## ZnF2(110), ligand transfer F* + AlCl(CH3)2 → Cl* + AlF(CH3)2, which hands Cl to a top Zn atom (originally bonded to 5 F), 1.65 nm² cell
r2SCAN+rVV10 results
remark: this method missed its lab check on barriers; a higher saddle may lie on the way; a lower path may exist
Ea from the adsorbed state: 0.37 eV
ΔETS (relative to the separated reactants): -1.85 eV
barrier for the reverse step, starting from the adsorbed products: 0.05 eV

## decomposition of chemisorbed or physisorbed Ir(C₂H₅)(CO)₃ to surface-bound Ir(C₂H₄)(CO)₃ and H on Al/Ir-terminated IrAl(110)
r2SCAN+rVV10//rev-vdW-DF2 results
remark: the same calculation in rev-vdW-DF2 missed its lab check
barrier height from the adsorbed reactant to the transition state: 0.75 eV

## a free-standing (101) film of 6 cation layers cut from polar orthorhombic (Pmn21) HfO2, indexed on a 3.4 × 5.1 × 3.8 Å cell, with 1 × (F⁻ added on the positive face and O replaced by F on the negative face) per 26 Å² cell
PBEsol on r2SCAN+rVV10 geometries results
remark: not checked against measurements; includes the effect of the field from its faces' net charge; it may have no barrier to the lower form; only metastable
surface excess energy per unit area, averaged over the top and bottom surfaces and referenced to the crystal and free HF and H₂O at 0 K: 1.177 J/m²
energy with respect to the bulk monoclinic (P21/c) phase and isolated HF and H₂O molecules at 0 K: 435.2 meV per cation

## gaseous Zn(OAc)2⁺, doublet, rearranged, cation of: bis(acetato)zinc
ωB97X-D3(BJ) results
Hirshfeld charge of the zinc atom: 0.76 e
Hirshfeld ρs(Zn): 0.00

## bare Ir(111), C atom (bonded to O and Co, and to Ir of the surface) of intact adsorbed CoCp(CO)2, coverage 0.98 per nm²
r2SCAN on r2SCAN+rVV10 geometries results
remark: partly dissociated, with a bond stretched by over 18%; at best metastable, as a reacted form is lower
atoms-in-molecules (AIM) charge on C in the ground state: 0.87 e
Bader charge on C in the core-hole state, including the charge of the hole: 0.14 e
adsorbate's uptake of Bader electrons in response to core ionisation (overstates the charge transfer): 1.07

## monoclinic gallium oxide, interstitial Ar diffusion, path: the lowest for long-range travel along one line, charge 0
GGA-PBEsol results
remark: not checked against measurements
lowest eigenvalue of the saddle-point elastic dipole tensor relative to the orientation-averaged ground state (positive for lattice expansion): -4.8 eV
ΔP2 (ΔP1 ≤ ΔP2 ≤ ΔP3), principal values of the saddle-point elastic dipole minus the orientation-averaged ground-state dipole, positive = expansive: 0.2 eV
ΔP_max, largest principal elastic dipole of the transition state after subtracting the orientation-averaged ground-state dipole (positive for dilatation of the crystal): 5.6 eV

## NiAl (nickel monoaluminide) (Pm3̄m, cubic), interstitial N (Nᵢ), another low-lying interstitial site, nitrogen adjacent to 2 aluminum and 4 nickel atoms, 1.43 Å from the nearest aluminum position in the perfect crystal
r2SCAN meta-GGA results
partial charge on nitrogen from Bader analysis: -1.83 e
volume of the N atom's Bader basin: 10.2 Å3

## gas-phase ion-pair formation e⁻ + Ta(NtBu)(NEt2) → Ta(NtBu)⁻ + NEt2⁺ (rearranged) + e⁻
ωB97M-V//ωB97X-D3(BJ) results
remark: not checked against measurements
thermodynamic threshold (T = 0 K): 8.35 eV

## Hf(OMe)4 adsorbed on β-Si3N4(0001) with 6.0 NH2 and 6.0 NH per nm², molecular adsorption, coverage 0.67 nm⁻²
HSE06-D3//r2SCAN+rVV10 results
remark: not checked against measurements; counts from the monomer, though the vapour can be largely dimers
E_ads (negative for stable adsorption): -1.26 eV

## the gas-phase protolysis Ir(acac)(CO)2 + H2O2 → Ir(OOH)(CO)2 + Hacac, Hacac: acetylacetone (enol), acac: acetylacetonate
r2SCAN-D4//ωB97X-D3(BJ) results
remark: the same calculation in ωB97M-V missed its lab check on transition metals' reaction enthalpies
enthalpy change from reactants to products at 298 K: 92.3 kJ mol⁻¹

## the aqueous cleavage of the Si-O bond of Si(OH)3-OSn(OH)3 (a cluster model of a silicate of Sn) by HF, 3 further explicit waters, etchant at 1 mol/L, associative path
r2SCAN-D4/SMD//B3LYP-D4 results
remark: this method missed its lab check; the metal has fewer neighbors than in many solids, so may react far more easily than its film; the metal may hold too few waters; forms with a further bridge, which can be much lower, were left out
activation free energy at 25 °C (largest rise from the reactants or any earlier minimum): 62.2 kJ mol⁻¹
lg(k/s⁻¹) per bond from Eyring theory at 25 °C and c(etchant) = 1 mol/L: 1.9

## InGaZnO₄ (IGZO) (P2/m, monoclinic), complex of a Ga vacancy defect and a W atom occupying an In lattice site (v_Ga–W_In), Ga and Zn ordered in rows, charge +2, spin 1, on the In site with 6 O at a mean 2.19 Å, about C1 symmetry, nucleus: In with 6 O at 2.11 to 2.29 Å, 4.99 Å from the atom with the most spin
HSE06 hybrid DFT results
remark: the isotropic part lacks core polarization
A_iso(¹¹⁵In): -5.28 MHz
¹¹⁵In dipolar hyperfine coupling T (A∥ = A_iso + 2T): 0.11 MHz

## amorphous silicon oxycarbide with 9% C and no H (modelled as Si42C10O64), reaction Si-C + NH3 → Si-NH2 + H-C of one molecule with one Si-C bond, at one 1.96 Å bond picked for a low product, with the attacked Si bonded to 3 O and 1 C, and the leaving C to 4 Si at angles of 105°, 106° and 127° to the bond, before the molecule comes
r2SCAN+rVV10 results
remark: the glass is a bond-switching model
attacked-Si Bader charge: 3.09 e
Bader charge on the leaving C atom: -2.60 e

## HfZrO4 (Pc), Fe on Hf's site, polar orthorhombic phase, Hf and Zr in alternate (001) planes, charge +2, spin 2, about C1 symmetry, nucleus: O with 1 Fe at 1.83 Å and 2 Zr at 2.14 to 2.22 Å, 1.83 Å from the atom with the most spin
DD-PBE0 on HSE06 geometries results
remark: a lower, rearranged state exists; the ground state is unsure
¹⁷O Fermi contact term: -4.62 MHz
anisotropic ¹⁷O hyperfine coupling constant b (A∥ = a + 2b): 4.73 MHz
e²qQ/h for ¹⁷O: -7.18 MHz
spin-up minus spin-down electron count in the atom's Voronoi cell: 0.036 electrons

## elementary step NH₃* + * → NH₂* + H* on Ru(0001)
rev-vdW-DF2 results
remark: this method missed its lab check
barrier height from the adsorbed reactant to the transition state: 1.21 eV
transition-state level on the energy profile, with the gas-phase reactant as zero: 0.03 eV

## cobalt-doped Hf₀.₅Zr₀.₅O₂ in the polar Pca2_1 phase, Co on 6.25% of cation sites with compensating V_O on 3.12% of O sites, no applied stress, one SQS realization with cell contents Hf₁₅Zr₁₅Co₂O₆₂
GGA-PBEsol results
remark: not checked against measurements; the gap is narrow, which makes responses unsure
tr(ε∞)/3: 5.39

## GaN (gallium nitride) (P6₃mc, hexagonal), wurtzite phase, under uniaxial compressive stress in the [21̄1̄0] direction
r2SCAN meta-GGA results
lowest elastic wave modulus when strained 10% in compression: 42.5 GPa
lowest elastic wave modulus when strained 14% in compression: 12.1 GPa

## amorphous In-Ga-Zn oxide (In:Ga:Zn = 1:2:1), O atom (bonded to 3 Ga; to 3 Ga and 1 Zn without the defect; 3.97 Å from the defect) at interstitial H (charge +1; as a hydroxyl; nearest metals Zn at 2.3 Å, Ga at 2.5 Å, In at 2.7 Å, Zn at 2.8 Å and Ga at 3.0 Å)
LAK on r2SCAN geometries results
remark: such values missed their lab check; a learned potential made the glass; includes a lasting rearrangement of the glass
NQCC C_Q for ¹⁷O: 5.85 MHz

## (112̄1) twin boundary of WC (WC structure)
GGA-PBEsol results
remark: not checked against measurements
interfacial energy of the grain boundary: 2.684 J/m²

## gas-phase reaction Ni(CO)3(NMe3) → Ni(CO)3 + NMe3
a collision-limit estimate on PBE0-D3(BJ) results
remark: not checked against measurements; at the collision or kT/h limit
upper-bound log10 k(p→∞) at 400 °C, with k in s⁻¹: 13.1

## zinc-blende Ge₀.₅Si₀.₅, Li atom occupying a Ge lattice site (Li_Ge)
r2SCAN with HSE06 band edges results
remark: not converged with the cell's size; may be too deep; only probably shallow
(0/-) CTL above the VBM: 0.11 eV
(0/-) CTL below the CBM: 0.98 eV

## amorphous SiO2 with 4.1 OH per nm², tris(dimethylamino)silane adsorbed on a full inhibitor layer of (dimethylamino)trimethylsilane (bound by SiMe3(NMe2) + H* → SiC3H9* + C2H7N; 2.8 per nm²), less one molecule per cell,, 1.45 nm² cell
transition-state theory on optB88-vdW//r2SCAN+rVV10 results
remark: not checked against measurements; one patch of a glass that a learned potential made; the slab has a lower form; with estimated vibrations
activation energy of non-dissociative desorption at 250 °C (Arrhenius): 0.87 eV
base-10 logarithm of the rate constant for desorption of the intact molecule in s⁻¹ at 150 °C: 8.0
base-10 logarithm of the rate constant for desorption of the intact molecule in s⁻¹ at 250 °C: 10.0
base-10 logarithm of the rate constant for desorption of the intact molecule in s⁻¹ at 350 °C: 11.3

## fluorinated α-Al2O3(0001), with 15.3 F per nm², ligand transfer F* + BCl3 → Cl* + BFCl2, which hands Cl to a top Al atom (originally bonded to 3 O and 3 F; already with 1 Cl in place of as many F), 1.37 nm² cell
RPBE//r2SCAN+rVV10 results
remark: not checked against measurements
E_ads before reaction (negative = bound): 0.20 eV
reaction energy ΔE = E(separated products) − E(separated reactants), lowest-energy surface structure found: 0.96 eV

## amorphous mixed oxide of indium, gallium and zinc in the atomic proportions 3:1:2, O atom (bonded to 1 In and 3 Zn at 1.93 to 2.22 Å), defect-free, melt-quenched sample 6
r2SCAN meta-GGA results
remark: such values missed their lab check; a learned potential made the glass
NQCC C_Q for ¹⁷O: -2.43 MHz
EFG asymmetry parameter η: 0.83